Computed values

PdAu in Fd-3m by MACE-MPA-0 (machine-learned potential) -> ΔE$_{f}$ -0.06 eV/atom
Ga2 S2 Se3 in Cm, #8 by PET-OMAD-S (machine-learned potential) -> ΔE$_{f}$ -0.41 eV/atom
Au1 Pd4 Sc1 in F$\bar{4}$3m, #216 by r2SCAN -> ΔE$_{f}$ -0.49 eV/atom
Cd1 Cu7 in Fm$\bar{3}$m, #225 by r2SCAN -> ΔE$_{f}$ 0.07 eV/atom
SnZn5Se5Te in P3m1 by r2SCAN -> ΔE$_{f}$ -0.52 eV/atom
Al1 Cu1 S2 in R3m, #160 by optB88-vdW -> ΔE$_{f}$ -0.90 eV/atom
Au5 Ni4 in I4/mmm, #139 by PBEsol -> ΔE$_{f}$ 0.09 eV/atom
Mo1 S8 Sn2 Ti1 in P2/m, #10 by r²SCAN+D3(BJ) -> ΔE$_{f}$ -0.78 eV/atom
Ag3 Cu2 La6 Zn1 in I4mm, #107 by HSE06 -> ΔE$_{f}$ -0.24 eV/atom
Zn4S3Te in Pm by PBEsol -> ΔE$_{f}$ -0.67 eV/atom
Cd2 Hg1 S2 Te1 in Cm, #8 by HSE06 -> ΔE$_{f}$ -0.51 eV/atom
Hf3 S3 Se7 Sn2 in P3m1, #156 by r²SCAN+rVV10 -> ΔE$_{f}$ -1.20 eV/atom